rhombohedral Sn₂Si₆C₇Ge (space group R3m, No. 160) by TASK -> average DOS within approximately ±0.4 eV of the Fermi level 0.079 states/eV per atom
monoclinic Mg₂Ge₂Se₃Te₃ (space group Cm, No. 8) by r²SCAN+rVV10 -> shortest Se–neighbor distance in the first coordination shell 2.553 Å, maximum first-shell Se–neighbour separation r_max 3.410 Å
monoclinic AgCNS, strained +2.25% in shear between [100] and [010] by MS0 -> theoretical min. direct gap 2.873 eV
triclinic BaSrCu₂O₈ (space group P1, No. 1) by r2SCAN meta-GGA (remark: doubtful) -> directional harmonic mean hole mass ⟨1/mh*⟩⁻¹ 2.815 m_0
orthorhombic Nb₁₅Co (space group Cmmm, No. 65), -1.6% strain applied along the [010] axis by DFT (PBEsol) -> volume 17 Å3/atom
monoclinic VNi₂Si (space group P2₁/m, No. 11) by BEEF-vdW -> average DOS within approximately ±0.2 eV of the Fermi level 0.700 states/eV per atom
cubic Ni₂CoSi (space group F4̄3m, No. 216) by HSEsol -> bulk modulus B0 266 GPa
NiCu6Zn (space group P4/mmm) by r2SCAN meta-GGA -> average DOS within approximately ±0.2 eV of the Fermi level 0.343 states/eV per atom
monoclinic PbRuO₃ (space group P2₁/m, No. 11), 6 GPa by HSE06+D3 -> theoretical min. direct gap 1.057 eV, directional harmonic mean hole mass ⟨1/mh*⟩⁻¹ 0.569 m_0
hexagonal rhenium ditelluride (space group P6̄m2, No. 187) by mBEEF (remark: doubtful: it includes the strain energy of another functional's geometry) -> ΔEf 0.2 eV per atom
orthorhombic Mg₃SiO (space group Imma, No. 74) by r2SCAN meta-GGA -> density 2.668 g cm⁻³, average nearest-neighbor distance 2.239 Å, unit-cell edge length a 5.899 Å, lattice constant b 8.346 Å, c lattice constant 5.915 Å, average of the 2 shortest interatomic distances from the Mg site 2.090 Å
Nb3Ru3Ga2 (space group R3m), on the lattice of V3Ru3Ga2 by r2SCAN meta-GGA -> average DOS within approximately ±0.2 eV of the Fermi level 0.654 states/eV per atom